Calculated properties

Within HSEsol, ordered Cs2Sr0.5Ca0.5MgBi2 in I-42m is found to have a calculated energy band gap of 1.05 eV. A (110) slab of Ir5MgMo4 in P4/mmm (7.8 Å thick film) was studied in DFT-HSE06, where its calculated energy band gap equals 0.00 eV. The (100) surface of FeCo4Ni8 in C2/m (7.8 Å film) was studied in AM05, where its calculated energy band gap equals 0.00 eV. DyPd2Pb in Fm-3m was studied in OFR2, where its calculated energy band gap equals 0.00 eV. Within DFT-HSE06, a (110) slab of AgAu3Cu2 in P4/mmm (8.0 Å thick film) is found to have a calculated energy band gap of 0.00 eV. Al2GeO5 in Cmcm was studied in sX-LDA, where its calculated energy band gap equals 5.90 eV. Within DFT-HSE06, a (10-10) slab of PtScY in P-62m (6.1 Å thick film) is found to have a calculated energy band gap of 0.00 eV. Cl6InKZn in C2 was studied in HSE03, where its calculated energy band gap equals 4.90 eV.